{"compound": "ZrRu4Si2", "space_group": "Pnma, #62", "method": "DFT-r2SCAN", "zirconium electric field gradient (V_zz) [×10²¹ V/m²]": -6.73, "zirconium electric field gradient (EFG) asymmetry parameter": 0.56, "Zr quadrupolar coupling magnitude [MHz]": 28.7, "highest Zr NQR frequency [MHz]": 8.15}
{"compound": "MgAs2", "space_group": "I4_122, #98", "method": "r2SCAN shifted to the HSE06 gap", "long-wavelength index of refraction": 3.11, "high-frequency dielectric constant": 9.68, "589 nm refractive index": 3.67, "Δn(λ → ∞)": 0.047, "birefringence Δn at 589 nm": 0.073, "absorption threshold for vertical transitions at α = 1 μm⁻¹ [eV]": 1.77}